With r2SCAN, we obtain for SrCa2Ga2Si2 in Immm a mean Bader basin volume (Sr) of 19.7 Å³, a mean Bader basin volume (Ca) of 15.6 Å³, a mean Bader basin volume (Ga) of 24.5 Å³ and a mean Bader basin volume (Si) of 36.0 Å³.

With r2SCAN, we obtain for rhombohedral RbTlS2O8 in R32, No. 155 a mean Bader basin volume (Rb) of 26.3 Å³, a mean Bader basin volume (Tl) of 15.7 Å³, a mean Bader basin volume (S) of 3.6 Å³ and a mean Bader basin volume (O) of 15.9 Å³.

With r2SCAN, we obtain for hexagonal WFeLa3O6S3 in P6_3/m, No. 176 a mean Bader basin volume (La) of 18.1 Å³, a mean Bader basin volume (Fe) of 9.1 Å³, a mean Bader basin volume (W) of 9.2 Å³, a mean Bader basin volume (O) of 12.4 Å³ and a mean Bader basin volume (S) of 22.8 Å³.

Calculations on K2MnF5·H2O in P21/m with r2SCAN+U yield a mean Bader basin volume (K) of 19.2 Å³, a mean Bader basin volume (Mn) of 7.5 Å³, a mean Bader basin volume (O) of 19.5 Å³, a mean Bader basin volume (H) of 1.8 Å³ and a mean Bader basin volume (F) of 15.5 Å³.